DFT results

1. LaRuCo2 (#160), (11-20) surface plane, d_slab = 8.3 Å: SevenNet-l3i5 (machine-learned potential) surface energy σ 1.6 J/m^2
2. In5AlAs3Sb3 (#38), (110) surface plane, d_slab = 8.2 Å: DFT-PBEsol (remark: doubtful: the cells may differ in a second way, such as a distortion that only some of them made, so their differences needn't come from the stated change) surface energy σ 0.4 J/m^2
3. Bi2Te2Se (#11), (010) surface plane, d_slab = 6.5 Å: DFT-HSE06 (remark: doubtful: the cell's symmetry or starting geometry may have kept it from a lower structure) surface energy σ 0.2 J/m^2
4. Ir (#194), (0001) surface plane, d_slab = 15.5 Å: DFT-r2SCAN surface energy σ 2.6 J/m^2
5. CaHfIr (#129), (100) surface plane, d_slab = 6.7 Å: TM (remark: doubtful: it includes the strain energy of another functional's geometry) surface energy σ 1.5 J/m^2
6. Pd6Zn2B (#225), (111) surface plane, d_slab = 9.1 Å: r2SCAN+D3(BJ)-ATM surface energy σ 1.6 J/m^2
7. Cs2PdH4 (#136), (100) surface plane, d_slab = 6.1 Å: DFT-HSE06 surface energy σ 0.2 J/m^2
8. Ca6GaAl (#139), (100) surface plane, d_slab = 7.9 Å: MACE-MPA-0 (machine-learned potential) surface energy σ 0.5 J/m^2
9. Pd4Ag3 (#139), (001) surface plane, d_slab = 14.0 Å: rev-vdW-DF2 (remark: doubtful: it includes the strain energy of another functional's geometry) surface energy σ 1.1 J/m^2
10. Y3CBi (#194), (10-10) surface plane, d_slab = 11.7 Å: HSEsol (remark: doubtful: it includes the strain energy of another functional's geometry) surface energy σ 0.6 J/m^2
11. CsSnFBr2 (#11), (010) surface plane, d_slab = 10.9 Å: r2SCAN+D3(BJ)+SOC (remark: doubtful: it includes the strain energy of another functional's geometry) surface energy σ 0.3 J/m^2
12. CoNi2 (#141), (001) surface plane, d_slab = 10.3 Å: BEEF-vdW (remark: doubtful: it includes the strain energy of another functional's geometry) surface energy σ 2.4 J/m^2